Crystal  Symmetry  Case  Method  Result  measured
Cu2CoO3  C2/m  -  r2SCAN+U  ρ 6.52 g/cm3; signed distance to the hull of all other phases (positive above) 104 meV per atom  -
BeCo3Mn3B2  P-6  -  PBE  ρ 7.15 g/cm3; signed distance to the hull of all other phases (positive above) 36 meV per atom; energy of cohesion 5.05 eV per atom; density of states at the Fermi level 0.53 per eV per atom  -
USb  R-3m  -  PBE  ρ 10.11 g/cm3; signed distance to the hull of all other phases (positive above) 42 meV per atom; energy of cohesion 4.68 eV per atom; density of states at the Fermi level 1.19 per eV per atom  USb (Fm-3m): cohesive energy = 930 kJ/mol (heats of formation); USb (NaCl type, Fm-3m): density = 9.98 g/cm³
AuCa2LiN2  P4_2/mnm  -  r2SCAN  ρ 5.35 g/cm3; signed distance to the hull of all other phases (positive above) -12 meV per atom; energy of cohesion 3.88 eV per atom  -
TlFeCrF6  Imma  -  r2SCAN+U  ρ 5.18 g/cm3; signed distance to the hull of all other phases (positive above) 5 meV per atom  -
Cs5AuSn4  R-3  no spin  r2SCAN  ρ 4.24 g/cm3; energy of cohesion 2.31 eV per atom  -
Mg4Ti4B6O5  R-3m  -  PBE  ρ 4.14 g/cm3; signed distance to the hull of all other phases (positive above) 13 meV per atom; energy of cohesion 6.11 eV per atom; density of states at the Fermi level 0.11 per eV per atom  -
ordered FeSe0.5S1.5  P2_1  -  r2SCAN+rVV10  ρ 5.78 g/cm3; signed distance to the hull of all other phases (positive above) 37 meV per atom; energy of cohesion 4.11 eV per atom  -
MoRbO3  Pm-3m  -  r2SCAN  ρ 6.11 g/cm3; signed distance to the hull of all other phases (positive above) 101 meV per atom; energy of cohesion 5.10 eV per atom; density of states at the Fermi level 0.22 per eV per atom  -
AcNd  P4/mmm  -  r2SCAN  ρ 7.67 g/cm3; signed distance to the hull of all other phases (positive above) 22 meV per atom; density of states at the Fermi level 1.29 per eV per atom  -
Tl2PdCl4  P4/mmm  -  r2SCAN  ρ 5.04 g/cm3; signed distance to the hull of all other phases (positive above) -8 meV per atom; energy of cohesion 2.93 eV per atom  -
Mo3TiN3  Pm-3m  -  r2SCAN  ρ 8.32 g/cm3; energy of cohesion 5.93 eV per atom; density of states at the Fermi level 0.63 per eV per atom  -
VHTe2  P63/mmc  -  r2SCAN+rVV10  ρ 6.66 g/cm3; signed distance to the hull of all other phases (positive above) 111 meV per atom; energy of cohesion 3.37 eV per atom  -
NaAgOs2O6  P2/c  -  r2SCAN  ρ 9.08 g/cm3; signed distance to the hull of all other phases (positive above) 65 meV per atom; energy of cohesion 4.81 eV per atom  -
Tl4Sm3Li9  C2  -  r2SCAN  ρ 6.43 g/cm3; signed distance to the hull of all other phases (positive above) 45 meV per atom; density of states at the Fermi level 0.43 per eV per atom  -
GaKGe  P6_3/mmc  -  r2SCAN+rVV10  ρ 3.67 g/cm3; signed distance to the hull of all other phases (positive above) -55 meV per atom; energy of cohesion 2.96 eV per atom  -
TlBa2O3Br  P63/mmc  -  r2SCAN  ρ 6.05 g/cm3; signed distance to the hull of all other phases (positive above) -26 meV per atom; energy of cohesion 4.43 eV per atom  -
Mn2Al2O8H3  Pm  -  r2SCAN+rVV10  ρ 4.19 g/cm3; signed distance to the hull of all other phases (positive above) 31 meV per atom; energy of cohesion 5.16 eV per atom  -
Ga2TiBr6  P63mc  -  r2SCAN+D4  ρ 4.03 g/cm3; signed distance to the hull of all other phases (positive above) 104 meV per atom  -
Mn2AgO4  Imma  -  r2SCAN+U  ρ 5.78 g/cm3; signed distance to the hull of all other phases (positive above) 72 meV per atom  -
Rh3MnN  Pm-3m  -  r2SCAN  ρ 9.58 g/cm3; signed distance to the hull of all other phases (positive above) 165 meV per atom; energy of cohesion 4.94 eV per atom; density of states at the Fermi level 0.60 per eV per atom  -
NiCoRe2Si2  Cmcm  -  r2SCAN  ρ 12.97 g/cm3; signed distance to the hull of all other phases (positive above) 63 meV per atom; energy of cohesion 5.92 eV per atom; density of states at the Fermi level 0.39 per eV per atom  -
VCrO3F  Amm2  -  r2SCAN+U  ρ 4.56 g/cm3; signed distance to the hull of all other phases (positive above) -2 meV per atom  -
Tl2AgSbSe4  R3m  -  r2SCAN+rVV10  ρ 7.83 g/cm3; signed distance to the hull of all other phases (positive above) 12 meV per atom; energy of cohesion 2.99 eV per atom; density of states at the Fermi level 0.16 per eV per atom  -
Al2HgO4  Pnnm  -  r2SCAN  ρ 6.95 g/cm3; signed distance to the hull of all other phases (positive above) -6 meV per atom; energy of cohesion 5.20 eV per atom  -
GdO2H  P2_1  -  r2SCAN+rVV10  ρ 6.90 g/cm3; signed distance to the hull of all other phases (positive above) -28 meV per atom; energy of cohesion 5.91 eV per atom  -
Al2NbSc  I4/mmm  -  PBE  ρ 4.48 g/cm3; signed distance to the hull of all other phases (positive above) 46 meV per atom; energy of cohesion 4.85 eV per atom; density of states at the Fermi level 0.57 per eV per atom  -
LuPt2BeSi  P4/nmm  -  r2SCAN  ρ 12.72 g/cm3; signed distance to the hull of all other phases (positive above) 110 meV per atom; energy of cohesion 5.82 eV per atom; density of states at the Fermi level 0.71 per eV per atom  -
Ba5Sc4O11  I4/mmm  -  r2SCAN  ρ 5.32 g/cm3; signed distance to the hull of all other phases (positive above) 21 meV per atom; energy of cohesion 6.23 eV per atom  -
Ti2Sb  I4/mmm  -  PBE  ρ 6.33 g/cm3; signed distance to the hull of all other phases (positive above) -15 meV per atom; energy of cohesion 4.89 eV per atom; density of states at the Fermi level 1.00 per eV per atom  -
SrCaPb  Pnma  -  r2SCAN  ρ 5.19 g/cm3; signed distance to the hull of all other phases (positive above) -33 meV per atom; energy of cohesion 2.99 eV per atom  -
Mn3LiO6  P2_1/m  -  r2SCAN+U  ρ 4.60 g/cm3; signed distance to the hull of all other phases (positive above) 63 meV per atom  -